Calculated properties

Q: What does harmonic transition-state theory on rev-vdW-DF2 give for the elementary step *NH → *H + *N on Ni(111) (remark: this method missed its lab check on barriers)?
A: The log10 of the forward rate constant in s⁻¹ at 200 °C is 0.8, the log10 of the forward rate constant in s⁻¹ at 300 °C is 3.1, the log10 of the forward rate constant in s⁻¹ at 400 °C is 4.7 and the log₁₀(k_−1/s⁻¹), reverse step, per site with θ = 1 for each reacting adsorbate, T = 300 °C is 4.8.

Q: What does harmonic transition-state theory on rev-vdW-DF2 give for the H-transfer step from adsorbed SiH(CH3)2 to the Ir(111) surface, SiH(CH3)2* → Si(CH3)2* + H* (remark: this method missed its lab check on barriers; no saddle was found on the path)?
A: The log10 of the forward rate constant in s⁻¹ at 200 °C is 13.0, the log10 of the forward rate constant in s⁻¹ at 300 °C is 13.1, the log10 of the forward rate constant in s⁻¹ at 400 °C is 13.1 and the log₁₀(k_−1/s⁻¹), reverse step, per site with θ = 1 for each reacting adsorbate, T = 300 °C is 3.0.

Task: estimate the harmonic transition-state theory on rev-vdW-DF2 result for the elementary step CH3CH(CH)NC(CH3)NCH(CH)CH3* + O* → CH3CH(C)NC(CH3)NCH(CH)CH3* + OH* on Co(0001) (remark: this method missed its lab check on barriers).
Answer: log10 k_fwd (s⁻¹ per site, unit coverages) at 200 °C -0.3, log10 k_fwd (s⁻¹ per site, unit coverages) at 300 °C 2.1, log10 k_fwd (s⁻¹ per site, unit coverages) at 400 °C 3.8 and log₁₀(k_−1/s⁻¹), reverse step, per site with θ = 1 for each reacting adsorbate, T = 300 °C 4.0

Task: estimate the harmonic transition-state theory on RPBE//rev-vdW-DF2 result for the decomposition of CH2N* into HCN* and H* over the Mo/Si-terminated (110) facet of MoSi2 in its tetragonal phase.
Answer: log10 of the forward rate constant in s⁻¹ at 200 °C 3.0, log10 of the forward rate constant in s⁻¹ at 300 °C 4.8, log10 of the forward rate constant in s⁻¹ at 400 °C 6.0 and log₁₀(k_−1/s⁻¹), reverse step, per site with θ = 1 for each reacting adsorbate, T = 300 °C 6.4